First-principles data

Ca₂PdAs₂ [C2/m] by r2SCAN => bulk modulus 62 GPa
NiPtCrO₆ [P-31c] by r²SCAN+U => site moments (Ni) 1.77 μB, site moments (Pt) 0.30 μB, site moments (Cr) -1.75 μB, site moments (O) 0.31 μB
Sr₃In₂P₄ [C2/c] by r²SCAN+rVV10 => elastic constant (C46) -6.7 GPa
Li₂SmSbSe₄ [P2/m] by r2SCAN (remark: 4f levels left out) => energy above hull 13 meV/atom, density 5.26 g/cm³, formation energy with spin-orbit coupling -1.311 eV/atom
SrIr₄Ge₆ [I-42m] by r2SCAN => energy of formation -0.47 eV/atom
Cu2MnGeTe4 [I-42m] by r²SCAN+rVV10 => electron mass (in the ab plane) 0.34 m_e, electron mass (along c) 0.39 m_e
C₂₂H₁₀Cl₂F₂O₄ [P2₁/c] by r²SCAN+rVV10 => nearest neighbours (C–H) 1.08 Å, nearest neighbours (C–O) 1.20 Å, nearest neighbours (C–F) 1.34 Å, nearest neighbours (C–C) 1.38 Å, nearest neighbours (C–Cl) 1.84 Å
La₄RuIr₂ [C2/m] by r2SCAN => volume 25.5 Å³/atom